Computed values

Q: What does RPBE ΔSCF on r²SCAN+rVV10 geometries give for a surface Mo atom (bonded to H and 10 Mo, and to C of the adsorbate; 0.1 Å above the adsorbate-free surface's top heavy atom) beside reacted AlHMe2 (split into CH3Al (on Mo), H (on Mo) and CH3 (on Mo)) on clean Mo(110) surface (surface coverage 0.89 nm⁻²) (remark: its lab check passed, but had no case like this; other products may be lower)?
A: The binding energy of the Mo 3d5/2 photoemission line (zero at the Fermi level, calibrated using one measured line) is 227.79 eV and the Mo 3d5/2 BE shift from the substrate signal is -0.10 eV.